First-principles data

r²SCAN + spin-orbit coupling gives holes in PdAg2S (Cmcm) (remark: The undoped crystal's own electrons and holes change the coefficient by 10 μV/K or more up to 10²¹ per cm³ at 300 K, up to 10²¹ at 600 K and up to 10²¹ at 900 K, and the second set's often at heavier doping and lower temperature too. Those values, of which some even have their sign reversed, hang on the overlap, and on giving electrons and holes the same relaxation time. r2SCAN can close a real gap. HSE06 gives these bands no gap) a Seebeck coefficient (1e+18 cm⁻³ doping, 900 K) of -7 uV/K, a Seebeck coefficient (1e+19 cm⁻³ doping, 900 K) of -7 uV/K, a Seebeck coefficient (1e+20 cm⁻³ doping, 900 K) of -6 uV/K and a Seebeck coefficient (1e+21 cm⁻³ doping, 900 K) of 5 uV/K.
r2SCAN gives Ba3Nb16O23 (No. 65) (remark: may be too low, without LO-TO splitting) a max. phonon frequency of 645 1/cm.